First-principles data

Compound	Symmetry	Theory	Volume [Å³/atom]
Hg2AsI2	P-1	r2SCAN+D3(BJ)-ATM	34.2
ZrHfSe2Te2	P2/m	rev-vdW-DF2	28.3